At the RPBE level, the Σ3 (111)[1-10] symmetric tilt grain boundary in CsCl-type NiAl with interstitial F (A = 0.57 nm² per solute) (remark: not checked against measurements) shows a minimum segregation energy over all sites, referenced to an interstitial site in bulk NiAl (negative = attractive) of -1.35 eV.